First-principles data

* SiO2-covered Si3N4, added Na atom (bonded to 6 O at 2.37 to 2.73 Å; 2.9 Å into the amorphous SiO2 from the interface) at interstitial Na (charge +1; 2.9 Å into the amorphous SiO2 from the interface) in a stack: PBEsol ΔSCF on HSE06 geometries (remark: atoms' shifts narrowly missed their lab check; one small model of the interface) Na 1s core-level shift vs. NaCl gas (solid BE from the a-Si3N4 VBM, gas BE from the vacuum level) -7.27 eV